Calculations on an O atom (bonded to 3 In and 1 Zn; 3.36 Å from the defect) at interstitial H (charge +1; as a hydroxyl; nearest metals Zn at 2.5 Å, Ga at 2.6 Å, In at 2.6 Å, In at 2.7 Å and In at 2.7 Å) in amorphous In-Ga-Zn oxide (In:Ga:Zn = 2:3:1) with LAK on r2SCAN geometries (remark: such values missed their lab check; a learned potential made the glass) yield a quadrupole coupling C_Q of ¹⁷O of -2.33 MHz.
Calculations on an O atom (bonded to 1 In and 2 Ga at 1.82 to 2.13 Å) (the 3rd highest in coupling of 3 such) in indium gallium oxide (amorphous, 1 In per 5 Ga) (pristine, quenched model 8) with r2SCAN with semicore states (remark: such values missed their lab check; a learned potential made the glass) yield a quadrupole coupling C_Q of ¹⁷O of -5.13 MHz.
With LAK on r2SCAN geometries, we obtain for an O atom (bonded to 2 Ga and 1 Zn; 2.88 Å from the defect) at an O vacancy with one H 3.4 Å away (charge +1; as H on metal; the missing O was bonded to 2 Ga and 1 Zn; the metals nearest to the vacant site are Ga at 1.7 Å, Ga at 2.0 Å, Zn at 2.1 Å, Ga at 3.3 Å and Zn at 3.4 Å) in gallium zinc oxide (amorphous, 2 Ga per 1 Zn) (remark: such values missed their lab check; a learned potential made the glass) a quadrupole coupling C_Q of ¹⁷O of 4.31 MHz.
With LAK on r2SCAN geometries, we obtain for an O atom (bonded to 1 In, 1 Ga and 1 Zn at 1.82 to 2.12 Å) in amorphous InGaZnO_x (In/Ga/Zn molar ratio 1/4/1) (pristine, quenched model 6) (remark: such values missed their lab check; a learned potential made the glass; the sign means little, as η is near 1) a quadrupole coupling C_Q of ¹⁷O of -4.14 MHz.
Calculations on an O atom (bonded to 1 Ga and 3 Zn at 1.86 to 2.12 Å) in amorphous Ga-Zn oxide (Ga:Zn = 1:2) (defect-free, quenched sample 7) with r2SCAN with semicore states (remark: such values missed their lab check; a learned potential made the glass) yield a quadrupole coupling C_Q of ¹⁷O of -2.77 MHz.
With HSE06 on r2SCAN geometries, we obtain for an O atom (bonded to 1 Ga and 2 Zn; 3.15 Å from the defect) at an O vacancy holding two H (charge 0; as two H on metals; the missing O was bonded to 1 Ga and 2 Zn; nearest metals Ga at 1.8 Å, Zn at 2.0 Å, Zn at 2.1 Å, Zn at 2.8 Å and Zn at 3.7 Å) in gallium zinc oxide (amorphous, 1 Ga per 1 Zn) (remark: such values missed their lab check; a learned potential made the glass) a quadrupole coupling C_Q of ¹⁷O of 5.47 MHz.
Calculations on an O atom (bonded to 2 Ga and 1 Zn; 3.53 Å from the defect) at an O vacancy holding one H (charge -1; as H on metal; the missing O was bonded to 2 In and 2 Zn; nearest metals Zn at 1.8 Å, Zn at 1.9 Å, In at 2.4 Å, In at 3.1 Å and Zn at 3.5 Å) in amorphous InGaZnO_x (In/Ga/Zn molar ratio 2/1/3) with LAK on r2SCAN geometries (remark: such values missed their lab check; a learned potential made the glass; the structure isn't a minimum in HSE06; it may ionize in a larger cell; metals trap two of the electrons, and in HSE06 such forms are almost never as stable as charge +1) yield a quadrupole coupling C_Q of ¹⁷O of -3.85 MHz.
Calculations on an O atom (bonded to 3 Ga; 2.79 Å from the defect) at an O vacancy holding one H (charge +1; as H on metal; the missing O was bonded to 3 Ga; nearest metals Ga at 1.9 Å, Ga at 1.9 Å, Ga at 2.2 Å, Ga at 3.2 Å and Ga at 3.4 Å) in a-Ga2O3 with HSE06 on r2SCAN geometries (remark: such values missed their lab check; a learned potential made the glass) yield a quadrupole coupling C_Q of ¹⁷O of 6.17 MHz.